DFT results

At the ωB97X-D3(BJ) level, the reaction Cu(acac) + CH3CH2I → Cu(C2H5)(acac)I in the gas phase (acac: acetylacetonate) shows a q_Hirshfeld(Cu) in the first reactant of 0.41 e, a length of the reacting C–I bond in the second reactant of 2.13 Å, a MBO of the reacting C–I bond in reactant 2 of 1.03 and a C Hirshfeld charge (reaction site, second reactant) of -0.08 e.